Computed values

## N substituting for one Si atom in the outermost atomic layer of Si-terminated IrSi(011), crystal axes b, a, c in order of increasing length
RPBE on rescaled rev-vdW-DF2 geometries results
remark: the same calculation in rev-vdW-DF2 missed its lab check on pure metals
ΔE for host + NH3(g) → host with N in place of one Si + 3/2 H2(g) + Si(s): 3.87 eV
segregation energy E_seg with respect to the same type of site at a depth of 4.5 Å (negative if this site is favoured): -1.61 eV

## single Pt_Al defect 1.1 Å beneath the Al-terminated Al3Ti(110) surface
RPBE on rescaled rev-vdW-DF2 geometries results
remark: the same calculation in rev-vdW-DF2 missed its lab check on pure metals
Pt_Al defect formation energy with chemical potentials from solid Pt and solid Al: -0.80 eV
segregation energy E_seg with respect to the same type of site at a depth of 4.0 Å (negative if this site is favoured): -0.67 eV

## (110) face of tungsten with one iridium atom incorporated substitutionally in its first atomic layer
r²SCAN+rVV10 on rescaled rev-vdW-DF2 geometries results
remark: the same calculation in rev-vdW-DF2 missed its lab check on pure metals
Ir_W defect formation energy with chemical potentials from solid Ir and solid W: -0.59 eV
segregation energy E_seg with respect to the same type of site at a depth of 4.4 Å (negative if this site is favoured): -1.36 eV

## single In_Si defect 1.9 Å beneath the Si-terminated TaSi2(10-12) surface
r²SCAN+rVV10 on rescaled rev-vdW-DF2 geometries results
remark: the same calculation in rev-vdW-DF2 missed its lab check on pure metals
ΔE for host + InH3(g) → host with In in place of one Si + 3/2 H2(g) + Si(s): 0.20 eV
segregation energy E_seg with respect to the same type of site at a depth of 4.2 Å (negative if this site is favoured): 0.27 eV

## Al in place of one Cu atom 2.1 Å below the Cu(111) surface
RPBE on rescaled rev-vdW-DF2 geometries results
remark: the same calculation in rev-vdW-DF2 missed its lab check on pure metals
Al_Cu defect formation energy with chemical potentials from solid Al and solid Cu: -0.64 eV
segregation energy E_seg with respect to the same type of site at a depth of 4.1 Å (negative if this site is favoured): 0.06 eV

## Mg in place of one Al atom 4.9 Å below the Al/Sc-terminated Al3Sc(111) surface
RPBE on rescaled rev-vdW-DF2 geometries results
remark: the same calculation in rev-vdW-DF2 missed its lab check on pure metals
Mg_Al defect formation energy with chemical potentials from solid Mg and solid Al: 0.57 eV

## O_Mo defect 1.5 Å beneath the Si-terminated (110) surface of Mo3Si, oxygen relaxes away from the ideal site
RPBE on rescaled rev-vdW-DF2 geometries results
remark: the same calculation in rev-vdW-DF2 missed its lab check on pure metals; metastable, as the impurity lies lower away from the site
E_sub (O from H2O(g) − H2(g), Mo to Mo(s)): 2.18 eV
segregation energy E_seg with respect to the same type of site at a depth of 4.1 Å (negative if this site is favoured): -1.02 eV

## O in place of one N atom in the top plane of the N-terminated ε-TaN(10-11) surface
rev-vdW-DF2 results
remark: this method missed its lab check on pure metals
substitution energy (O taken from gaseous H2O minus H2, N returned to gaseous NH3 minus 3/2 H2): -0.86 eV
segregation energy E_seg with respect to the same type of site at a depth of 4.8 Å (negative if this site is favoured): -1.39 eV

## substitutional In impurity at a lattice site 2.3 Å beneath the (111) surface of Pt
BEEF-vdW on rescaled rev-vdW-DF2 geometries results
remark: the same calculation in rev-vdW-DF2 missed its lab check on pure metals
ΔE for host + InH3(g) → host with In in place of one Pt + 3/2 H2(g) + Pt(s): -3.65 eV
segregation energy E_seg with respect to the same type of site at a depth of 4.6 Å (negative if this site is favoured): -0.24 eV

## Ge in place of one Cu atom 3.5 Å below the Al-terminated θ-CuAl2(001) surface
BEEF-vdW on rescaled rev-vdW-DF2 geometries results
remark: the same calculation in rev-vdW-DF2 missed its lab check on pure metals
Ge_Cu defect formation energy with chemical potentials from solid Ge and solid Cu: 1.26 eV

## single Sn_Mo defect on a site 0.7 Å under the stepped (321) surface of Mo
r²SCAN+rVV10 on rescaled rev-vdW-DF2 geometries results
remark: the same calculation in rev-vdW-DF2 missed its lab check on pure metals; run without spin, though it may be magnetic
substitutional energy of Sn at the Mo site (reference states: crystalline α-Sn and Mo): -1.58 eV
segregation energy E_seg with respect to the same type of site at a depth of 4.0 Å (negative if this site is favoured): -2.19 eV

## As_Nb defect 4.1 Å beneath the Si-terminated (10-12) surface of NbSi2
BEEF-vdW on rescaled rev-vdW-DF2 geometries results
remark: the same calculation in rev-vdW-DF2 missed its lab check on pure metals; metastable, as a structure with a displaced host atom lies lower
ΔE for host + AsH3(g) → host with As in place of one Nb + 3/2 H2(g) + Nb(s): 3.65 eV